Calculated properties

Al(CH3)3Cl* dissociation to Al(CH3)2Cl* + CH3* on RuAl(100)-Al / harmonic transition-state theory on RPBE//rev-vdW-DF2 (remark: an adsorbate has partly split; only an estimate, as no saddle converged) / log10 k_fwd (s⁻¹) at 200 °C: 10.0 / log10 k_fwd (s⁻¹) at 300 °C: 10.6 / log10 k_fwd (s⁻¹) at 400 °C: 11.0
antipolar orthorhombic (Pbca) Hf0.5Zr0.5O2 doped with 6.25 cat.% Gd, charge-compensated by oxygen vacancies on 1.56% of the O sites, epitaxially strained to the (001) plane of the polar phase at 0% biaxial strain, in its own lowest-energy orientation, single Hf15Zr15Gd2O63 SQS / r2SCAN+rVV10 / mean atomic charge of Gd from Bader analysis: 2.20 e / mean atomic charge of Hf from Bader analysis: 2.73 e / mean atomic charge of Zr from Bader analysis: 2.69 e / mean atomic charge of O from Bader analysis: -1.36 e